{"compound": "BeSnAsP", "space_group": "I2_12_12_1", "method": "r²SCAN", "principal EFG component V_zz at the Be site [×10²¹ V/m²]": 0.125, "EFG asymmetry parameter η at the Be site": 0.16, "absolute value of eQV_zz/h at the beryllium nucleus [MHz]": 0.160, "highest zero-field quadrupole resonance frequency of the Be nuclei [MHz]": 0.080, "principal EFG component V_zz at the Sn site [×10²¹ V/m²]": -1.95, "EFG asymmetry parameter η at the Sn site": 0.48}
{"compound": "BaGeO3 (barium metagermanate)", "space_group": "C2/c", "method": "r²SCAN", "average atomic basin volume of barium from Bader analysis [Å3]": 24.0, "average atomic basin volume of germanium from Bader analysis [Å3]": 8.5, "average atomic basin volume of oxygen from Bader analysis [Å3]": 16.7}
{"compound": "Sr2Zn3Ga", "space_group": "Cm", "method": "r²SCAN", "calculated band-gap energy [eV]": 0.00}
{"compound": "MgTiPtCu", "space_group": "F-43m", "method": "r²SCAN", "unscreened intraband plasma energy [eV]": 4.09, "lowest-energy plasmon [eV]": 13.56, "plasmonic figure of merit −ε′/ε″ at 633 nm": 0.15, "α_s (opaque sample) [%]": 43, "luminous transmittance of a 10 nm thick film [%]": 28, "interband ε_2 averaged over 800–2500 nm": 34}